crystal  space group  case  functional  remark  result
PtS2  P63mc  -  SCAN  -  hole eff. mass (directional harmonic avg.) 1.666 m_0
Cs2PtI6  Fm-3m  +1.5% biaxial strain in the (111) plane  PBEsol  doubtful  hole eff. mass (directional harmonic avg.) 0.841 m_0
TiSn3S7Se  R3m  +1% uniaxial strain along [0001]  HSE06  doubtful  hole eff. mass (directional harmonic avg.) 0.937 m_0
LiLaSe2  R-3m  -  r2SCAN  -  hole eff. mass (directional harmonic avg.) 0.897 m_0; G_VRH 19.46 GPa; E_VRH 49.98 GPa; elastic stiffness c11 81.05 GPa; elastic stiffness c12 28.80 GPa